formula  space group  observed  functional  result
MgZnO₂  P4/mmm, No. 123  -  PBE  mass per unit volume 5.096 g cm⁻³; mean nearest-neighbour distance 2.145 Å; average distance from Zn to its 6 nearest neighbors 2.148 Å; average distance from Mg to its 6 nearest neighbors 2.148 Å
MgCdZn2Si2O8  C2  -  PBEsol  mass per unit volume 4.485 g cm⁻³; mean nearest-neighbour distance 1.748 Å; cell parameter a 9.668 Å; b-axis lattice constant 6.984 Å; lattice parameter c 6.581 Å; cell angle beta (conventional cell) 131.2 degrees
Bi₇As  R3m, No. 160  -  PBEsol  mass per unit volume 9.582 g cm⁻³; mean nearest-neighbour distance 2.944 Å; cell parameter a 8.891 Å; lattice parameter c 11.68 Å; average distance from Bi to its 6 nearest neighbors 3.239 Å; average distance from As to its 6 nearest neighbors 3.232 Å
In₆AsP₂Sb₃  P31m, No. 157  -  PBE  mass per unit volume 5.177 g cm⁻³; mean nearest-neighbour distance 2.677 Å; cell parameter a 7.738 Å; lattice parameter c 7.368 Å; average distance from P to its 4 nearest neighbors 2.644 Å; average distance from As to its 4 nearest neighbors 2.738 Å
In₂Ga₂AlAs₅  Cm, No. 8  -  PBE  mass per unit volume 4.944 g cm⁻³; mean nearest-neighbour distance 2.519 Å; cell parameter a 13.88 Å; b-axis lattice constant 4.183 Å; lattice parameter c 10.24 Å; cell angle beta (conventional cell) 119.5 degrees
Cd₂P₂O₇ (cadmium pyrophosphate)  C2/m, No. 12  Cd2P2O7 (P-1): density 4.97 g/cm³  PBE  mass per unit volume 4.629 g cm⁻³; mean nearest-neighbour distance 1.675 Å; cell parameter a 6.919 Å; b-axis lattice constant 9.045 Å; lattice parameter c 4.667 Å; cell angle beta (conventional cell) 101.6 degrees
Zn₂SO  P4̄m2, No. 115  -  PBE  mass per unit volume 4.659 g cm⁻³; mean nearest-neighbour distance 2.126 Å; average distance from O to its 4 nearest neighbors 2.066 Å; average distance from S to its 4 nearest neighbors 2.307 Å
TiO₂ (titanium dioxide)  P3₁21, No. 152  TiO2 (rutile, P42/mnm): density 4.23 g/cm³  PBEsol  mass per unit volume 2.245 g cm⁻³; mean nearest-neighbour distance 1.808 Å; cell parameter a 5.712 Å; lattice parameter c 6.273 Å; average distance from Ti to its 4 nearest neighbors 1.808 Å
SnPbTe₂  P4/mmm, No. 123  -  PBE  mass per unit volume 7.053 g cm⁻³; mean nearest-neighbour distance 3.246 Å; average distance from Sn to its 6 nearest neighbors 3.246 Å; average distance from Pb to its 6 nearest neighbors 3.246 Å
CaZn5  P6/mmm  a = 5.4, c = 4.22 Å (Zn5Ca type)  PBE  mass per unit volume 5.689 g cm⁻³; mean nearest-neighbour distance 2.707 Å; cell parameter a 5.423 Å; lattice parameter c 4.206 Å; average distance from Zn to its 6 nearest neighbors 2.640 Å
Pt₁₀In₂AsP  Pmmm, No. 47  -  PBEsol  mass per unit volume 17.10 g cm⁻³; mean nearest-neighbour distance 2.552 Å; cell parameter a 3.978 Å; b-axis lattice constant 7.015 Å; lattice parameter c 7.955 Å; average distance from In to its 12 nearest neighbors 2.841 Å
In₂Al₈P₅As₅  Cm, No. 8  -  r2SCAN  mass per unit volume 3.584 g cm⁻³; mean nearest-neighbour distance 2.412 Å; cell parameter a 20.80 Å; b-axis lattice constant 3.996 Å; lattice parameter c 11.29 Å; cell angle beta (conventional cell) 105.7 degrees